Simulation summary

According to r2SCAN on a learned potential's paths, interstitial Tm (Tm_i) diffusion in Al2Tm3 [No. 136] (path: the easiest that leads in all three directions) has a migration barrier E_m for 3D percolation of 0.27 eV.
At the r²SCAN level, AlRu3Sc4 (01-12) [No. 166] (outermost layer half a layer of Ru, subsurface 2 Sc) shows an average surface stress (f_xx + f_yy)/2 (positive in tension) of 2.1 N/m.
At the r2SCAN+rVV10 with HSE06 band edges level, a vacancy on the Zn sublattice (VZn) in ZnHgMg2Se4 [No. 121] (in the growth limit that most favours this defect) (remark: further charges may be stable) shows a formation energy (charge +4, Fermi level at VBM) of 1.55 eV, a formation energy (charge +2, Fermi level at VBM) of 1.00 eV, a formation energy (charge 0, Fermi level at VBM) of 2.03 eV, a formation energy (charge -1, Fermi level at VBM) of 2.90 eV and a formation energy (charge -2, Fermi level at VBM) of 4.04 eV.
At the HSE level, Al on B's site next to C on B's site in h-BN [P63/mmc] (remark: some electrons of Al_B–C_B(-2) may be the host's own; the host may rearrange around Al_B–C_B(-2); some electrons of Al_B(-2) may be the host's own) shows a complex binding energy (positive if bound) for Al_B (q = -2) + C_B (q = 0) ⇌ (Al_B-C_B) (q = -2) of 0.28 eV.
At the r2SCAN with HSE06 band edges level, substitutional N on the O site (NO) in AlGaZnO4 [No. 74] (lattice site 8i, frac. coords [0.23, 0.25, 0.02]) shows a N_unpaired (q = +3) of 0.00, a N_unpaired (q = +2) of 1, a N_unpaired (q = +1) of 2, a N_unpaired (q = 0) of 1 and a N_unpaired (q = -1) of 0.00.
According to r²SCAN, manganese gallium nitride (1 1 1) [No. 221] (outermost layer half a layer of N, subsurface Mn3Ga) has an average surface stress (f_xx + f_yy)/2 (positive in tension) of 1.3 N/m.
According to r²SCAN, a random solid solution of TaNbO5 [No. 15] has a cell volume per atom of 12.0 Å³ per atom.
At the r²SCAN level, a neutral vacancy on the O sublattice (VO) in tetragonal bilayer strontium ruthenate (at (0, 0.5, 0.1), Wyckoff 8g, in the O-rich regime) shows an E_f of 3.53 eV.
At the r²SCAN level, RuBi3O7 [No. 20] shows an E_hull of 14 meV per atom, an E_coh per atom of 4.24 eV/atom, a density of 8.90 g/cm^3 and a ΔH_f (incl. SOC) of -1.100 eV/atom.
At the r²SCAN level, a random solid solution of FeSi1−xRhx (x = 0.767) [No. 221] (remark: The cell didn't keep the structure that is given, since its atoms moved up to 1.5 Å from their sites and it was strained by 24%, so its values are those of a distorted form) shows a cell volume per atom of 13.0 Å³ per atom.
At the HSE level, interstitial Zr (Zr_i) diffusion in zinc-blende gallium phosphide (q=+1, unpaired electrons: 3) (remark: If the spin changes on the way, to 1 unpaired electrons, the barrier in r2SCAN could be as low as 1.49 eV; If the spin changes on the way, to 1 unpaired electrons, the barrier in HSE06 could be as low as 1.59 eV) shows a migration barrier in all three dimensions of 2.43 eV.
At the HSE level, chalcopyrite silver gallium sulfide (1 1 0) [No. 122] (outermost layer S, subsurface AgGa, from the bulk band edges) shows a conduction band minimum below the vacuum level of 4.28 eV.
According to r2SCAN with HSE06 band edges, a H interstitial (H_i) in argyrodite (Ag8GeS6) (in the growth limit that most favours this defect) has a formation energy (charge +1, Fermi level at VBM) of 0.22 eV, a formation energy (charge 0, Fermi level at VBM) of 1.74 eV and a formation energy (charge -1, Fermi level at VBM) of 3.42 eV.
At the r2SCAN+rVV10 with HSE06 band edges level, a vacancy on the S sublattice (VS) in BaGeSiS4 [No. 11] (4f site at (0.29, 0.5, 0.59)) (remark: further charges may be stable) shows a N_unpaired (q = +2) of 0.00, a N_unpaired (q = 0) of 0.00, a N_unpaired (q = -1) of 1 and a N_unpaired (q = -2) of 0.00.
According to r²SCAN, the (11-2) surface of Hf4AlSi4 [C2/m] (ending in Al over Si) has an E_vac − E_F of 4.25 eV.
At the r2SCAN+rVV10 level, C6H15NO8 (1 0 1) [No. 4] (outermost layer H (out of 3 H), subsurface HO, H, O, 2 H (out of 3 H) and N) shows an outward relaxation of surface H atoms relative to the slab center of -0.57 angstrom.
According to r²SCAN, WVTa (0 1 1) [No. 74] (outermost layer Ta, subsurface W) has an E_vac − E_F of 4.26 eV.
According to HSE, brownmillerite-type Fe2Sr2O5 (1 1 0) [No. 46] (outermost layer half a layer of Fe, subsurface SrO, from the bulk band edges) has a conduction band minimum below the vacuum level of 1.53 eV.
According to HSE, a H interstitial (H_i) in wurtzite-derived zinc silicon nitride has a charge-state transition level (1-/1+) referenced to the VBM of 3.49 eV and a charge-state transition level (1-/1+) under the CBM of 1.34 eV.
At the r2SCAN with HSE06 band edges level, substitutional Mg on the Y site (MgY) in 3R delafossite CuYO2 (remark: further charges may be stable) shows a 300 K emission peak width (FWHM) for capture of a CBM electron by the 0 charge state of 0.47 eV.
According to r2SCAN+rVV10, Al2P4S13 [P-1] has a calculated smallest direct gap of 2.68 eV.
According to r²SCAN, indium tantalate (0 1 0) [No. 30] (outermost layer O, subsurface O) has a surface energy of 1.77 J/m^2.
At the r²SCAN level, Sc5Te3 (0001) [No. 193] (outermost layer half a layer of Sc, subsurface Sc3Te3) shows a surface energy of 0.75 J/m^2.
According to r2SCAN with HSE06 band edges, a K self-interstitial (K_i) in KH4F5 [No. 88] (in the growth limit that most favours this defect) (remark: further charges may be stable) has a formation energy (charge +1, Fermi level at VBM) of -3.91 eV.
At the r2SCAN with HSE06 band edges level, substitutional S on the F site (SF) in aluminum fluoride [No. 63] (16h site at (0.18, 0.11, 0.53)) (remark: further charges may be stable) shows a N_unpaired (q = +3) of 0.00, a N_unpaired (q = +2) of 1, a N_unpaired (q = +1) of 0.00, a N_unpaired (q = 0) of 1 and a N_unpaired (q = -1) of 0.00.
According to HSE, a vacancy on the Te sublattice (VTe) in GaBiTeO6 [No. 149] has a charge-state transition level (6-/2-) referenced to the VBM of 1.41 eV and a charge-state transition level (6-/2-) under the CBM of 2.17 eV.
According to r2SCAN+rVV10 with HSE06 band edges, substitutional F on the S site (FS) in 2H-tungsten disulfide [No. 194] has an E_ZPL (electron capture, initial charge +1) of 1.03 eV, a relaxation energy for electron capture in charge state +1 of 0.40 eV, an average phonon energy for electron capture in charge state +1 of 25 meV, a lower bound on the Huang–Rhys factor S for electron capture in charge state +1 of 15.8, a classical NMP barrier (e⁻ capture, initial charge state +1) of 0.25 eV and a peak emission energy E_em for electron capture at charge +1 (if radiative) of 0.63 eV.
At the r2SCAN+rVV10 with HSE06 band edges level, a vacancy on the S sublattice (VS) in ordered Hg0.25Cd0.75S [No. 215] (in the growth limit that most favours this defect) shows a formation energy (charge +2, Fermi level at VBM) of 0.02 eV, a formation energy (charge +1, Fermi level at VBM) of 1.50 eV, a formation energy (charge 0, Fermi level at VBM) of 1.78 eV, a formation energy (charge -1, Fermi level at VBM) of 3.91 eV and a formation energy (charge -2, Fermi level at VBM) of 6.01 eV.
According to r²SCAN, the (10-11) surface of CdMo6S8 [R-3] (ending in half a plane of Cd over S) has an average surface stress (f_xx + f_yy)/2 (positive in tension) of -1.1 N/m.
According to HSE, the C-Ga pair (CO–GaAl) in alpha-alumina [No. 167] has a complex binding energy (positive if bound) for neutral pair from neutral constituents of 0.30 eV.
At the r2SCAN with HSE06 band edges level, a N self-interstitial (N_i) in anti-bixbyite magnesium nitride shows a 0–0 transition energy for hole capture starting from charge state 0 of 1.83 eV, a relaxation energy for hole capture in charge state 0 of 0.76 eV, a mean energy of the phonons coupled to hole capture by a centre of charge 0 of 86 meV, a lower bound on the Huang–Rhys factor S for hole capture in charge state 0 of 8.8, a classical hole capture barrier from the configuration coordinate diagram (initial charge 0) of 0.37 eV and an emission peak energy for radiative hole capture in charge state 0 of 1.07 eV.
According to HSE06 on a learned potential's paths, vacancy-mediated O self-diffusion in Sc3YO6 [No. 206] (ion charge: -2, path: the easiest) has a migration energy barrier of 0.66 eV.